Simulation summary

Q: What does SevenNet-l3i5 (machine-learned potential) give for ZnNb2Ta3 [P4/mmm, no. 123]?
A: The Voigt–Reuss–Hill shear modulus is 26.65 GPa, the polycrystalline Young's modulus (Hill) is 76.12 GPa, the c11 is 210.1 GPa, the c12 is 163.8 GPa, the c13 is 163.0 GPa and the c33 is 193.4 GPa.

Task: estimate the PET-OMat-S+D3(BJ) (machine-learned potential) result for BiTeS2 [C2, no. 5].
Answer: Voigt–Reuss–Hill shear modulus 9.52 GPa, polycrystalline Young's modulus (Hill) 24.70 GPa and Poisson's ratio (Hill) 0.296

Q: What does DFT-PBEsol give for Hg4Mg2Te3Se3 [P1, no. 1]?
A: The Voigt–Reuss–Hill shear modulus is 13.01 GPa, the polycrystalline Young's modulus (Hill) is 35.51 GPa, the max. Γ phonon freq. (computed cell) is 283.8 1/cm, the ΔH_mix relative to MgHg2Te3 (Imm2) and MgHg2Se3 (Imm2) is 20.96 meV per atom, the Poisson's ratio (Hill) is 0.364 and the polycrystalline P-wave velocity is 3.045 km s⁻¹.

Task: estimate the DFT-PBEsol result for Ba3ZnCdSb4 [Cm].
Answer: Voigt–Reuss–Hill shear modulus 20.46 GPa, polycrystalline Young's modulus (Hill) 51.64 GPa, max. Γ phonon freq. (computed cell) 172.5 1/cm, ΔH_mix relative to Ba3Zn2Sb4 (C2/m) and Ba3Cd2Sb4 (C2/m) 5.784 meV per atom, Poisson's ratio (Hill) 0.262 and polycrystalline P-wave velocity 3.243 km s⁻¹

Q: What does PET-OMat-S (machine-learned potential) give for WTa2N3 [P-62c, no. 190]?
A: The Voigt–Reuss–Hill shear modulus is 156.4 GPa, the polycrystalline Young's modulus (Hill) is 403.8 GPa, the c11 is 497.9 GPa, the c12 is 253.3 GPa, the c13 is 193.7 GPa and the c33 is 625.5 GPa.

Task: estimate the SG4 result for ordered Cs0.5Rb0.5Br2 [C2/m, no. 12].
Answer: Voigt–Reuss–Hill shear modulus 2.85 GPa, polycrystalline Young's modulus (Hill) 7.70 GPa, max. Γ phonon freq. (computed cell) 214.7 1/cm, ΔH_mix relative to CsBr2 (C2/m) and RbBr2 (C2/m) 1.899 meV per atom, Poisson's ratio (Hill) 0.351 and polycrystalline P-wave velocity 1.915 km s⁻¹

Q: What does PET-MAD-S 1.6 (machine-learned potential) give for ordered Mo3Ge0.5Si0.5 [Pm-3, no. 200]?
A: The Voigt–Reuss–Hill shear modulus is 130.6 GPa, the polycrystalline Young's modulus (Hill) is 324.6 GPa, the c11 is 431.5 GPa, the c12 is 100.0 GPa, the c44 is 111.3 GPa and the Poisson's ratio (Hill) is 0.243.

Q: What does MACE-MPA-0 (machine-learned potential) give for Y2NO [R-3m]?
A: The Voigt–Reuss–Hill shear modulus is 95.86 GPa, the polycrystalline Young's modulus (Hill) is 235.3 GPa, the c11 is 278.4 GPa, the c12 is 83.93 GPa, the c13 is 79.63 GPa and the c33 is 253.8 GPa.

Q: What does DFT-PBEsol give for ZnHg4Se4Te [Imm2, no. 44]?
A: The Voigt–Reuss–Hill shear modulus is 15.84 GPa, the polycrystalline Young's modulus (Hill) is 43.08 GPa, the Poisson's ratio (Hill) is 0.360, the polycrystalline P-wave velocity is 3.083 km s⁻¹, the polycrystalline transverse sound velocity is 1.442 km s⁻¹ and the Θ_D (elastic) is 158.1 K.

Task: estimate the GFN1-xTB (tight binding) result for SnGe7Si4 [P3m1].
Answer: Voigt–Reuss–Hill shear modulus 27.67 GPa, polycrystalline Young's modulus (Hill) 73.40 GPa, c11 106.6 GPa, c12 54.51 GPa, c13 44.21 GPa and c33 136.4 GPa

Task: estimate the rigid-ion Morse (force field) result for Ti2Ba3O7 [I4/mmm, no. 139].
Answer: Voigt–Reuss–Hill shear modulus 53.40 GPa, polycrystalline Young's modulus (Hill) 139.7 GPa, c11 174.5 GPa, c12 92.12 GPa, c13 90.87 GPa and c33 196.3 GPa

Task: estimate the SevenNet-l3i5+D3(BJ) (machine-learned potential) result for Al4NP3 [P-4m2].
Answer: Voigt–Reuss–Hill shear modulus 44.08 GPa, polycrystalline Young's modulus (Hill) 115.0 GPa, c11 166.0 GPa, c12 60.25 GPa, c13 80.93 GPa and c33 113.7 GPa

Q: What does DFT-PBEsol give for Zn3CaO4 [R-3m, no. 166]?
A: The Voigt–Reuss–Hill shear modulus is 58.17 GPa, the polycrystalline Young's modulus (Hill) is 156.0 GPa, the c11 is 255.1 GPa, the c12 is 132.3 GPa and the c13 is 108.3 GPa.

Task: estimate the MACE-MPA-0 (machine-learned potential) result for MoNi2Ru [P4/mmm].
Answer: Voigt–Reuss–Hill shear modulus 95.96 GPa, polycrystalline Young's modulus (Hill) 254.1 GPa, c11 365.5 GPa, c12 169.8 GPa, c13 192.0 GPa and c33 325.1 GPa

Task: estimate the DFT-PBEsol result for Cu3SrO4 [Cmmm, no. 65] (remark: doubtful).
Answer: Voigt–Reuss–Hill shear modulus 39.84 GPa, polycrystalline Young's modulus (Hill) 104.7 GPa, Poisson's ratio (Hill) 0.314, polycrystalline P-wave velocity 5.216 km s⁻¹, polycrystalline transverse sound velocity 2.715 km s⁻¹ and Θ_D (elastic) 383.3 K

Task: estimate the SevenNet-0 (machine-learned potential) result for Mo3Ta5 [Cmmm, no. 65].
Answer: Voigt–Reuss–Hill shear modulus 32.42 GPa, polycrystalline Young's modulus (Hill) 92.63 GPa, Poisson's ratio (Hill) 0.428, polycrystalline P-wave velocity 4.254 km s⁻¹, polycrystalline transverse sound velocity 1.506 km s⁻¹ and Θ_D (elastic) 196.9 K

Task: estimate the PET-OMAD-S (machine-learned potential) result for InHf3 [Pm-3n, no. 223].
Answer: Voigt–Reuss–Hill shear modulus 38.44 GPa, polycrystalline Young's modulus (Hill) 102.8 GPa, c11 196.4 GPa, c12 58.85 GPa, c44 25.51 GPa and Poisson's ratio (Hill) 0.336

Q: What does SevenNet-l3i5 (machine-learned potential) give for SnAl2SrO6 [R3, no. 146]?
A: The Voigt–Reuss–Hill shear modulus is 81.14 GPa, the polycrystalline Young's modulus (Hill) is 204.3 GPa, the c11 is 305.2 GPa, the c12 is 113.7 GPa, the c13 is 55.63 GPa and the c33 is 236.4 GPa.

Q: What does HISS+SOC give for LiK2CsCl4 [Cmmm, no. 65]?
A: The Voigt–Reuss–Hill shear modulus is 6.94 GPa, the polycrystalline Young's modulus (Hill) is 18.51 GPa, the max. Γ phonon freq. (computed cell) is 207.6 1/cm, the Poisson's ratio (Hill) is 0.334, the polycrystalline P-wave velocity is 3.316 km s⁻¹ and the polycrystalline transverse sound velocity is 1.656 km s⁻¹.

Task: estimate the PET-OMat-S (machine-learned potential) result for HfTiWSn [P4mm].
Answer: Voigt–Reuss–Hill shear modulus 52.33 GPa, polycrystalline Young's modulus (Hill) 139.2 GPa, c11 203.7 GPa, c12 114.0 GPa, c13 109.3 GPa and c33 162.3 GPa

Task: estimate the DFT-r2SCAN result for tantalum tetratelluride (TaTe4) [P4/mcc, no. 124].
Answer: Voigt–Reuss–Hill shear modulus 23.97 GPa, polycrystalline Young's modulus (Hill) 59.49 GPa, c11 85.29 GPa, c12 17.70 GPa, c13 9.40 GPa and c33 101.4 GPa

Task: estimate the HSE12s result for ordered Si0.5Ge0.125Sn0.375 [P2, no. 3].
Answer: Voigt–Reuss–Hill shear modulus 46.94 GPa, polycrystalline Young's modulus (Hill) 115.1 GPa, Poisson's ratio (Hill) 0.226, estimated Vickers hardness (empirical correlation) 7.087 GPa, polycrystalline P-wave velocity 5.476 km s⁻¹ and polycrystalline transverse sound velocity 3.257 km s⁻¹

Task: estimate the SevenNet-l3i5+D3(BJ) (machine-learned potential) result for Na2K2GeO4 [C2/m, no. 12].
Answer: Voigt–Reuss–Hill shear modulus 16.28 GPa, polycrystalline Young's modulus (Hill) 43.80 GPa, Poisson's ratio (Hill) 0.345, polycrystalline P-wave velocity 4.558 km s⁻¹, polycrystalline transverse sound velocity 2.219 km s⁻¹ and Θ_D (elastic) 304.0 K

Q: What does DFT-r2SCAN give for cubic CsCdCl3 [Pm-3m]?
A: The Voigt–Reuss–Hill shear modulus is 17.39 GPa, the polycrystalline Young's modulus (Hill) is 44.98 GPa, the c11 is 64.95 GPa, the c12 is 21.85 GPa and the c44 is 15.06 GPa.

Q: What does PET-OMat-S (machine-learned potential) give for Ga3ZnBa [I4mm, no. 107]?
A: The Voigt–Reuss–Hill shear modulus is 26.48 GPa, the polycrystalline Young's modulus (Hill) is 65.67 GPa, the c11 is 73.89 GPa, the c12 is 19.93 GPa, the c13 is 29.71 GPa and the c33 is 73.04 GPa.

Task: estimate the PET-MAD-S 1.6 (machine-learned potential) result for Ca4GaSn [P4/mmm].
Answer: Voigt–Reuss–Hill shear modulus 15.15 GPa, polycrystalline Young's modulus (Hill) 38.45 GPa, c11 44.42 GPa, c12 25.45 GPa, c13 12.43 GPa and c33 60.27 GPa

Task: estimate the DFT-PBEsol result for V2TiO4 [Imma, no. 74].
Answer: Voigt–Reuss–Hill shear modulus 38.61 GPa, polycrystalline Young's modulus (Hill) 108.5 GPa, largest local magnetic moment (spin contribution) 1.827 μB, Poisson's ratio (Hill) 0.406, polycrystalline P-wave velocity 7.079 km s⁻¹ and polycrystalline transverse sound velocity 2.821 km s⁻¹

Q: What does PET-OMat-S (machine-learned potential) give for Hf2KN3 [P-3m1, no. 164]?
A: The Voigt–Reuss–Hill shear modulus is 77.19 GPa, the polycrystalline Young's modulus (Hill) is 193.7 GPa, the c11 is 319.6 GPa, the c12 is 106.5 GPa, the c13 is 35.86 GPa and the c33 is 225.1 GPa.

Task: estimate the DFT-PBEsol result for MoNiAs [P-62m].
Answer: Voigt–Reuss–Hill shear modulus 88.51 GPa, polycrystalline Young's modulus (Hill) 235.6 GPa, c11 348.2 GPa, c12 181.2 GPa, c13 176.0 GPa and c33 324.9 GPa

Task: estimate the PET-OMAD-S (machine-learned potential) result for CsKLi2Te2 [P-3m1].
Answer: Voigt–Reuss–Hill shear modulus 11.21 GPa, polycrystalline Young's modulus (Hill) 27.62 GPa, c11 34.32 GPa, c12 6.97 GPa, c13 11.97 GPa and c33 24.43 GPa

Q: What does SevenNet-0+D3(BJ) (machine-learned potential) give for InScGe2O7 [C2] (remark: doubtful: the cell is unstable against strain in DFT)?
A: The Voigt–Reuss–Hill shear modulus is 48.20 GPa, the polycrystalline Young's modulus (Hill) is 129.3 GPa, the Poisson's ratio (Hill) is 0.341, the polycrystalline P-wave velocity is 6.414 km s⁻¹, the polycrystalline transverse sound velocity is 3.148 km s⁻¹ and the Θ_D (elastic) is 448.3 K.

Task: estimate the PET-MAD-S 1.6+D3(BJ) (machine-learned potential) result for Al2TeS4 [C2/m].
Answer: Voigt–Reuss–Hill shear modulus 15.59 GPa, polycrystalline Young's modulus (Hill) 38.25 GPa and Poisson's ratio (Hill) 0.227